First-principles data

| compound | space group | case | measured | functional | remark | result |
|---|---|---|---|---|---|---|
| rhombohedral Co2 Fe5 Pt1 | R3m, #160 | - | - | HSE | - | magnetic moment 2.48 μB per atom |
| trigonal Al2 N2 Ti3 V1 | P-3m1, #164 | P-3m1 order with 17% unlike pairs | - | rSCAN | doubtful: it includes the strain energy of another functional's geometry | formation energy -1.21 eV per atom |
| orthorhombic As4 Cu4 Y3 | Immm, #71 | - | - | r²SCAN+rVV10 | - | density of states within about 0.4 eV of the Fermi level 0.380 states/eV per atom |
| orthorhombic C1 Si4 Sn1 | Imm2, #44 | -1.2% biaxial strain in the (001) plane | - | PET-OMAD-S (machine-learned potential) | - | energy relative to the unstrained cell 2.296 meV/atom; mean in-plane stress, positive in tension -1.757 GPa |
| trigonal zinc sulfide | P3m1, #156 | -2.4% biaxial strain in the (11-20) plane, other dimensions held | unstrained ZnS (zincblende, F-43m): band gap = 3.8 eV (direct) | r²SCAN | - | calculated smallest direct gap 2.914 eV |
| monoclinic C5H4Br2OS2 | C2/c, #15 | at 2 GPa | - | HLE16 | - | electron effective mass 1.89 electron masses |
| orthorhombic Ta2 Zn1 | Fmmm, #69 | - | - | r²SCAN | - | density of states within about 0.2 eV of the Fermi level 0.692 states/eV per atom; mean Fermi velocity 4.669 10⁵ m/s |
| tetragonal zinc fluoride | I4/mmm, #139 | on the lattice of FeF2 | unstrained ZnF2 (P42/mnm): band gap = 7.0 eV | HISS | - | calculated band gap 6.84 eV |